First-principles data

With GGA-PBEsol, we obtain for the Σ51 (117)[1-10] symmetric tilt grain boundary in fcc Cu (stretched perpendicular to the GB plane at 0 K, in-plane lattice parameters fixed, bicrystal of 48 sites, 2.5 Å minimum width, GBs 12 Å apart, energy cutoff of 450 eV, strain measured from the undoped bicrystal length, tension taken as positive) a normal stress at 18% strain of 18.7 GPa.